At the transition-state theory on ωB97M-V//r2SCAN+rVV10 level, the reaction Ru(tmm)(CO)3 → Ru(tmm)(CO)2* + CO (Ru(tmm)(CO)3 = tricarbonyl(trimethylenemethane)ruthenium) at a full inhibitor layer of benzotriazole (bound by benzotriazole + OH* → C6H4N3* + H2O; 2.1 per nm²) on amorphous SiO2 with 4.1 OH per nm² (1.45 nm² cell, gas at 10 Pa) (remark: not checked against measurements; an unconfirmed saddle; one patch of a glass that a learned potential made; the slab has a lower form; with estimated vibrations) shows a log10 of the rate constant of the reaction from the adsorbed state in s⁻¹ (250 °C) of -7.1.
According to transition-state theory on HSE06-D3(BJ)//r2SCAN+rVV10, the reaction Mo(CO)6 → MoC6O6(NH2)* (in which the surface's Si-N bond parts, with what it took from the surface in brackets) at a full inhibitor layer of trichloro(propyl)silane (bound by Si(nPr)Cl3 + H* → SiC3H7Cl2* + HCl; 2.6 per nm²), less one molecule per cell, on amorphous Si3N4 with 4.3 NH2 and 4.3 NH per nm² (1.16 nm² cell, gas at 10 Pa) (remark: not checked against measurements; from a constrained structure, not a true saddle; its edge-sharing tetrahedra may be unusually reactive; one patch of a glass that a learned potential made; the slab has a lower form; with estimated vibrations) has a log10 of the rate constant of the reaction from the adsorbed state in s⁻¹ (250 °C) of -7.4.